* the reaction CHCCHC(C)CHC* → CCHC(C)CHC* + CH* on Ru(10-11): rev-vdW-DF2 (remark: this method missed its lab check) activation energy from the adsorbed reactant 0.63 eV
* gas-phase ligand exchange WH2Cp2 + AlH3 → WH3Cp + AlH2Cp: r2SCAN-D4//ωB97X-D3(BJ) (remark: not checked against measurements; a ground state's spin is unsure; strong spin-orbit coupling is left out) ΔH$_{rxn}$ at 298 K 227.8 kJ mol⁻¹
* CN_ads on copper (111): rev-vdW-DF2 d(C_ads–Cu_surf), shortest 2.05 Å, C-N bond length of the adsorbed species 1.18 Å
* V_O defect in amorphous In-Ga-Zn oxide, In/Ga/Zn = 2/1/2, site-averaged value: r2SCAN meta-GGA (remark: a learned potential made the glass; probably too shallow; leaves out levels buried in the valence band, so may be too shallow; some of its traps are shallow in r2SCAN, and may ionise in a larger cell) occupied defect-state KS energy minus CBM energy, charge 0 -0.61 eV
* amorphous In-Ga-Zn oxide (In:Ga:Zn = 5:1:6), O atom (bonded to 4 In at 2.07 to 2.28 Å), defect-free, quenched sample 2: LAK on r2SCAN geometries (remark: such values missed their lab check; a learned potential made the glass; the sign means little, as η is near 1) ¹⁷O quadrupolar coupling constant C_Q 1.85 MHz
* HCl adsorbed on GaN(10-10), with one F on each top Ga and one H on each top N, coverage 1.01 per nm², reacted: split into Cl (on Ga) and HF (with F from the surface, unbound), 1 Cl-H bond opened: RPBE-D3//r2SCAN+rVV10 (remark: not checked against measurements; other products may be lower) reaction energy for chemisorption from the gas, with reaction at the surface (negative = exothermic) -0.76 eV
* organosilicate glass (SiCOH) with 25% of the bridging O atoms replaced by CH$_{2}$ (Si$_{32}$C$_{16}$O$_{48}$H$_{32}$ supercell), one NO molecule, guest stationary in the most stable position of one cell, its centre 2.3 Å from the nearest atom of the empty glass, nearest guest–host pair N–H at 2.57 Å: r2SCAN+rVV10 (remark: the glass is a bond-switching model; the search can miss sites where the gas takes an electron or reacts) net charge of the molecule from Bader analysis -0.01 e, fraction of the gas-phase spin moment remaining localized on the molecule 0.97, bond length of the molecule 1.164 Å, largest single-atom displacement of the glass network 0.27 Å, glass deformation energy E$_{def}$ 0.02 eV
* GaAs (F$\bar{4}$3m, No. 216), Sn substituting for Ga at the (110) antiphase boundary, after shear displacement parallel to the boundary plane, starting from the ideal structure, defect charge q = +1: r2SCAN meta-GGA tin Bader net charge at the nearest site to the fault plane 0.59 e, d$_{min}$(Sn–X) at the site nearest the fault plane, X = any neighboring atom 2.6 Å, QTAIM charge of Sn at a site remote from the fault 0.84 e, nearest-neighbor distance of Sn far from the fault 2.598 Å